DFT results

ScMnRh2 (P4/mmm), (100) surface, ending in ScRh over MnRh and, on the other side, ending in MnRh over ScRh / r2SCAN meta-GGA / averaged surface energy E$_{surf}$ 1.97 J/m2 / azimuthally averaged mean surface stress (tensile > 0) 1.5 N/m
mooihoekite (Cu$_{9}$Fe$_{9}$S$_{16}$), (110) facet, terminated by half a plane of Cu$_{2}$Fe$_{2}$S$_{4}$ over Cu$_{2}$Fe$_{2}$S$_{4}$ and Cu$_{3}$Fe$_{3}$S$_{4}$ / r2SCAN meta-GGA / averaged surface energy E$_{surf}$ 0.72 J/m2 / azimuthally averaged mean surface stress (tensile > 0) -0.3 N/m
BaSb2Xe5F22 (Fmmm), (010) surface, ending in F over 4 F and, on the other side, ending in 2 F over 2 F / r2SCAN meta-GGA / averaged surface energy E$_{surf}$ 0.16 J/m2 / occupied surface-state level above the bulk VBM 0.81 eV / azimuthally averaged mean surface stress (tensile > 0) 0.1 N/m
PbSnTe2 (R3m), (10-14) surface, ending in Sn over Te and, on the other side, ending in Pb over Te / r²SCAN+rVV10 / averaged surface energy E$_{surf}$ 0.41 J/m2 / azimuthally averaged mean surface stress (tensile > 0) 0.5 N/m
(100)-oriented C15 CaNi$_{2}$ surface (Fd$\bar{3}$m, No. 227), terminated by Ca over 2 Ni and, on the other side, terminated by 2 Ni over Ca / r2SCAN meta-GGA / averaged surface energy E$_{surf}$ 1.33 J/m2 / azimuthally averaged mean surface stress (tensile > 0) 1.8 N/m
(0001)-oriented Zr$_{5}$CN$_{4}$ surface (R$\bar{3}$m, No. 166), terminated by Zr over C and, on the other side, terminated by N over Zr, N and Zr / r2SCAN meta-GGA / averaged surface energy E$_{surf}$ 2.73 J/m2 / azimuthally averaged mean surface stress (tensile > 0) -2.2 N/m
(0001)-oriented Tb$_{6}$FeSb$_{2}$ surface (P$\bar{6}$2m, No. 189), terminated by Tb$_{3}$Fe over Tb$_{3}$Sb$_{2}$ and, on the other side, terminated by Tb$_{3}$Sb$_{2}$ over Tb$_{3}$Fe / r²SCAN+rVV10 / averaged surface energy E$_{surf}$ 1.32 J/m2 / azimuthally averaged mean surface stress (tensile > 0) 1.3 N/m
(100)-oriented Rh$_{3}$P$_{2}$ surface (P$\bar{4}$m2, No. 115), terminated by RhP over Rh$_{2}$P and, on the other side, terminated by Rh$_{2}$P over RhP / r2SCAN meta-GGA / averaged surface energy E$_{surf}$ 1.71 J/m2 / azimuthally averaged mean surface stress (tensile > 0) 0.5 N/m
(010)-oriented SrHfO$_{3}$ surface (Pnma, No. 62), terminated by SrO over O and, on the other side, terminated by O over Hf / r2SCAN meta-GGA / averaged surface energy E$_{surf}$ 1.32 J/m2 / occupied surface-state level above the bulk VBM 0.97 eV / azimuthally averaged mean surface stress (tensile > 0) 1.1 N/m
(211)-oriented Nd$_{3}$Au$_{3}$Bi$_{4}$ surface (I$\bar{4}$3d, No. 220), terminated by Bi over Nd and, on the other side, terminated by Nd over Bi / r²SCAN+rVV10 / averaged surface energy E$_{surf}$ 1.07 J/m2 / azimuthally averaged mean surface stress (tensile > 0) 0.9 N/m
(102)-oriented ScSbTe$_{3}$ surface (Pnma, No. 62), terminated by Sb (out of SbTe$_{3}$) over Te, 2 Te (out of SbTe$_{3}$), Sc and Te and, on the other side, terminated by Te over SbTe (out of SbTe$_{3}$), Te, Sb, Te, Sc, Sc, Te, Sb, 3 Te (out of SbTe$_{3}$) and Sc / r²SCAN+rVV10 / averaged surface energy E$_{surf}$ 0.30 J/m2 / energy separation of unfilled surface states below the conduction-band bottom 0.58 eV / azimuthally averaged mean surface stress (tensile > 0) 0.2 N/m
Zr2Al3C4 (P63/mmc), (0001) surface, ending in Al over C and, on the other side, ending in AlC over Al / r2SCAN meta-GGA / averaged surface energy E$_{surf}$ 1.71 J/m2 / azimuthally averaged mean surface stress (tensile > 0) 2.6 N/m